DFT results

- 2D GeSe (monolayer, SnS prototype), at +4% strain along the armchair axis with the other axis held, uniform polarization reversal at fixed lattice, s is the path length over all atoms: r²SCAN+rVV10 (remark: not checked against measurements) polar displacement of the metals along the armchair axis at s = 0.22 Å 0.58 Å, polar displacement of the metals along the armchair axis at s = 0.47 Å 0.42 Å, polar displacement of the metals along the armchair axis at s = 0.7 Å 0.25 Å, polar displacement of the metals along the armchair axis at s = 1.04 Å 0.06 Å, polar displacement of the metals along the armchair axis at s = 1.37 Å 0.00 Å